Simulation summary

Q: What does the study of doping limits (r2SCAN+rVV10, against HSE06's band edges) give for monoclinic CH3ON5 in Cc, monoclinic?
A: The VBM-referenced Fermi energy at the hole-doping limit is 2.67 eV.